Simulation summary

Crystal	Space group	Theory	Remark	Result	measured
P4/nmm AgLaOS(001) on P6$_{3}$/mmc LaSeF(10$\bar{1}$4), fit 3	-	r2SCAN+rVV10 with HSE06 band edges	-	valence-band offset (AgLaOS minus LaSeF) -0.0290 eV; conduction-band offset (AgLaOS minus LaSeF) -0.0833 eV	-
R$\bar{3}$m NaLuS$_{2}$(10$\bar{1}$4) with a Pnma LaLuO$_{3}$(100) overlayer	-	r2SCAN+rVV10	-	work per unit area to separate the interface into two free surfaces 1.09 J m⁻²; minimum interfacial distance 2.10 Å; interface dipole barrier -0.459 eV	-
BaGe/Si(110) contact	-	r²SCAN	-	interface energy per unit area 0.539 J m⁻²	-
Pa-3 PtAs2(100) on F-43m CdS(100)	-	r2SCAN+rVV10	-	work per unit area to separate the interface into two free surfaces 1.22 J m⁻²; minimum interfacial distance 2.41 Å; interface dipole barrier -1.39 eV	-
P4/nmm AgLaOS(001) on P4mm PbTiO$_{3}$(100)	-	r2SCAN+rVV10 with HSE06 band edges	-	valence-band offset (AgLaOS minus PbTiO$_{3}$) 0.0550 eV; conduction-band offset (AgLaOS minus PbTiO$_{3}$) -0.409 eV	-
Ti$_{3}$Hf gate electrode on a-HfO$_{2}$	-	r²SCAN	a learned potential made the glass	electrode work function (WF) after interface cleavage 3.54 eV; unrelaxed work of separation 4.09 J m⁻²	-
Cu/Ga$_{2}$AsP(110) contact	-	r²SCAN	-	interface energy per unit area 1.10 J m⁻²	-
R$\bar{3}$m NaInS$_{2}$(10$\bar{1}$4) with a Fm$\bar{3}$m Au(111) overlayer	-	r2SCAN+rVV10	this method failed a lab check: work of separation	work per unit area to separate the interface into two free surfaces 0.695 J m⁻²	-
Fm$\bar{3}$m Cu(111) on an I4$_{1}$/amd ScPO$_{4}$(100) substrate	-	r2SCAN+rVV10 with HSE06 band edges	this method failed a lab check: a barrier's change between two metals on one substrate	Φ$_{Bn}$ 2.09 eV; Φ$_{Bp}$ 4.62 eV	-
Cmcm NbB(010) on I4/mcm Ir3Si(001)	-	r2SCAN+rVV10	-	work per unit area to separate the interface into two free surfaces 5.74 J m⁻²; minimum interfacial distance 2.50 Å; contact potential difference V$_{CPD}$ -1.47 eV	-
P6$_{3}$/mmc La(0001) with a Pm$\bar{3}$m ZrRh$_{3}$(111) overlayer	-	r2SCAN+rVV10	-	work per unit area to separate the interface into two free surfaces 3.71 J m⁻²; minimum interfacial distance 2.45 Å; contact potential difference V$_{CPD}$ 1.03 eV	-
Zn$_{0.625}$Mg$_{0.375}$S$_{0.9375}$Te$_{0.0625}$/AlGaAs (87.5% Al) on Ge(110)	-	HSE06 with spin–orbit coupling	-	valence-band offset (Zn$_{0.625}$Mg$_{0.375}$S$_{0.9375}$Te$_{0.0625}$ minus Al$_{0.875}$Ga$_{0.125}$As) -1.09 eV; calculated band gap E$_{g}$ of Zn$_{0.625}$Mg$_{0.375}$S$_{0.9375}$Te$_{0.0625}$ 2.84 eV; calculated band gap E$_{g}$ of Al$_{0.875}$Ga$_{0.125}$As 1.96 eV	-
R-3m RbLuS2(0001) on P-3m1 TiS2(0001)	-	r2SCAN+rVV10	-	work per unit area to separate the interface into two free surfaces 0.546 J m⁻²; minimum interfacial distance 3.23 Å; interface dipole barrier -4.48 eV	-
F$\bar{4}$3m CuCl(100) with a P4$_{2}$/nmc ZrO$_{2}$(001) overlayer, fit 2	-	r2SCAN+rVV10	-	work per unit area to separate the interface into two free surfaces 0.831 J m⁻²; minimum interfacial distance 1.97 Å; interface dipole barrier -0.144 eV	-
FeSi3 on amorphous Al2O3	-	r²SCAN	a learned potential made the glass; this method failed a lab check: effective work function on HfO₂	WF_eff 4.41 eV	-
Fm-3m Au(111) on R-3 ZnGeO3(0001)	-	r2SCAN+rVV10 with HSE06 band edges	this method failed a lab check: a barrier's change between two metals on one substrate	Φ$_{Bn}$ 1.90 eV; Φ$_{Bp}$ 2.57 eV	-
P$\bar{1}$ In$_{4}$Sn$_{3}$O$_{12}$(001) with a P6$_{3}$/mmc Nb$_{2}$AlC(0001) overlayer	-	r2SCAN+rVV10	-	minimum interfacial distance 2.02 Å; interface dipole barrier 0.0240 eV	-
P2$_{1}$/m PbTi$_{3}$O$_{7}$(100) on F$\bar{4}$3m GaP(110)	-	r2SCAN+rVV10 with HSE06 band edges	-	valence-band offset (PbTi$_{3}$O$_{7}$ minus GaP) -1.19 eV; conduction-band offset (PbTi$_{3}$O$_{7}$ minus GaP) -0.118 eV	-
R$\bar{3}$m SrZrN$_{2}$(10$\bar{1}$4) with a Pnma GeS(001) overlayer	-	r2SCAN+rVV10	-	work per unit area to separate the interface into two free surfaces 0.598 J m⁻²; minimum interfacial distance 1.87 Å; interface dipole barrier 1.86 eV	-
Pm$\bar{3}$m SrMnO$_{3}$(110) on Fd$\bar{3}$m Si(110), fit 2	-	r2SCAN+rVV10 with HSE06 band edges	-	valence-band offset (SrMnO$_{3}$ minus Si) -1.32 eV; conduction-band offset (SrMnO$_{3}$ minus Si) -0.490 eV	-
cubic HfN(100)/hexagonal BaNiO3(10-10)	-	r2SCAN+rVV10	this method failed a lab check: work of separation	work per unit area to separate the interface into two free surfaces 2.87 J m⁻²	-
Fm$\bar{3}$m KF(100) with a Fm$\bar{3}$m SrO(100) overlayer	-	r2SCAN+rVV10	-	work per unit area to separate the interface into two free surfaces 0.925 J m⁻²; minimum interfacial distance 2.59 Å; interface dipole barrier 0.852 eV	-
AlB2-type ThSi$_{2}$	-	r²SCAN	-	volumetric mass density 7.81 g/cm^3; energy above the lowest-energy combination of other phases -30 meV/atom; cohesive energy (E$_{coh}$) 5.72 eV atom⁻¹; density of states at the Fermi energy 0.43 per eV per atom	density 7.78 g/cm³ (β, hexagonal, theoretical (X-ray) density)
Rh$_{2}$ZrSi	Cmcm	r²SCAN	-	modulus of elasticity in shear 75 GPa; Young's modulus 201 GPa	-
NbSi$_{2}$/InP(110) contact	-	r²SCAN	-	interface energy per unit area 1.48 J m⁻²	-
Pm$\bar{3}$m KTaO$_{3}$(100) with a Fm$\bar{3}$m Al(100) overlayer	-	r2SCAN+rVV10	this method failed a lab check: work of separation	work per unit area to separate the interface into two free surfaces 0.601 J m⁻²	-
P63/mmc NbSe2(0001) on R3m Sb2TeSe2(0001)	-	r2SCAN+rVV10	-	minimum interfacial distance 3.52 Å; interface dipole barrier 1.07 eV	-
Ir$_{3}$Zr gate electrode on a-HfO$_{2}$	-	r²SCAN	a learned potential made the glass	electrode work function (WF) after interface cleavage 3.87 eV; unrelaxed work of separation 3.15 J m⁻²	-
P$\bar{4}$m2 AlInAs$_{2}$(100) [zincblende (110)] with a P6$_{3}$/mmc Os(0001) overlayer, fit 2	-	r2SCAN+rVV10	-	minimum interfacial distance 2.42 Å; interface dipole barrier 0.538 eV	-
Dion–Jacobson layered perovskite RbLaNb$_{2}$O$_{7}$	P4/mmm	r²SCAN	-	total magnetic moment per atom 0.00 Bohr magnetons per atom	-
Pmmn CuTe(001) on a P4$_{1}$2$_{1}$2 SiO$_{2}$(101) substrate	-	r2SCAN+rVV10 with HSE06 band edges	this method failed a lab check: a barrier's change between two metals on one substrate	Φ$_{Bn}$ 3.17 eV; Φ$_{Bp}$ 4.38 eV	-
Im-3m Nb(110) on R3c LiNbO3(11-20)	-	r2SCAN+rVV10	this method failed a lab check: work of separation	work per unit area to separate the interface into two free surfaces 2.64 J m⁻²	-